DFT results

At the PBEsol level, Re₃Ga (No. 223) shows a density of states within about 0.2 eV of the Fermi level of 0.760 states/eV per atom, a shear modulus (Hill average) of 100.6 GPa, a Young's modulus (Hill average) of 272.4 GPa, an elastic constant C11 of 533.2 GPa, an elastic constant C12 of 199.0 GPa and an elastic constant C44 of 70.76 GPa.
According to MACE-MPA-0 (machine-learned potential), ScGaN2 (P3m1) (+2% biaxial strain in the (0001) plane, other dimensions held) has an energy relative to the unstrained cell of 7.611 meV/atom and a mean in-plane stress, positive in tension of 4.538 GPa.